SOGGA predicts that a neutral O vacancy (site 3 of 7) in Rb2Ti6O13 (C2/m) (42-atom cell) has a net spin magnetic moment per cell of 2 μ_B and a highest spin moment of any atom of 0.314 μ_B.